At the HISS level, a germanium vacancy close to the interface between SiO2 and Si0.5Ge0.5(001) strained to the Si lattice constant (3.3 Å into the Si0.5Ge0.5 from interface 2, at a site bonded to 2 Ge + 2 Si) (remark: one site in one model; shallow levels aren't counted; a nearby site is lower; a lower state of another sort isn't counted) shows a thermodynamically stable charge state for EF at the Si0.5Ge0.5 valence band maximum of 1 e and a stable charge state for the Fermi level at the Si0.5Ge0.5 conduction band minimum of -1 e.